DFT results

crystal & symmetry & system & functional & work function φ [eV] \\
\hline
CoUP$_{2}$ & P4/nmm, tetragonal & (100) surface, 7.3 Å film & PBEsol & 4.03 \\
InZnY$_{2}$ & P4/mmm, tetragonal & (110) surface, 5.1 Å film & LDA & 3.68 \\